First-principles data

According to r2SCAN+rVV10, the reaction toluidine → C7H8N* + H* (by C-H scission, with the H going to the surface's N; toluidine = p-toluidine) on clean TiN(100) surface (supercell area of 1.16 nm²) has an atoms-in-molecules (AIM) charge of the reacting Ti atom at the transition state of 1.86 e, an atoms-in-molecules (AIM) charge of the reacting N atom at the transition state of -1.74 e, an atoms-in-molecules (AIM) charge of the reacting C atom at the transition state of -0.29 e and an atoms-in-molecules (AIM) charge of the reacting H atom at the transition state of 0.32 e.